Simulation summary

Task: estimate the result of a mean-field microkinetic model on rev-vdW-DF2 (worse than guessing on published processes) for thermal ALD of Ni on Ni(111) from Ni(iPr-dad)2, then (CH3)2NNH2 (doses: 10 Pa for 2 s then 100 Pa for 10 s, with 5 s purges, iPr-dad: 1,4-diisopropyl-1,4-diazabutadiene) (remark: this model missed its lab check; the model has no sink for the precursor's carbon, so any that stays limits growth; saturation is unsure, as dense layers rebuild the surface; no growth of Ni, with solid C favoured; that may be false, as this functional puts deposition too far uphill).
Answer: net number of Ni atoms deposited per unit area per cycle at 100 °C 0.00 atoms/nm², net number of Ni atoms deposited per unit area per cycle at 200 °C 0.00 atoms/nm², net number of Ni atoms deposited per unit area per cycle at 300 °C 0.00 atoms/nm² and net number of Ni atoms deposited per unit area per cycle at 400 °C 0.00 atoms/nm²

Task: estimate the result of a mean-field microkinetic model on r2SCAN+rVV10//rev-vdW-DF2 (worse than guessing on published processes) for thermal ALD of NiSi on Ni/Si-terminated NiSi(010) (axes b < a < c) from Ni(PF3)4, then Si2H6 (doses: 10 Pa for 2 s then 100 Pa for 10 s, with 5 s purges) (remark: this model missed its lab check; no growth of NiSi; that may be false, as this functional puts deposition too far uphill).
Answer: net number of Ni atoms deposited per unit area per cycle at 400 °C 0.00 atoms/nm² and net number of Si atoms deposited per unit area per cycle at 400 °C 0.00 atoms/nm²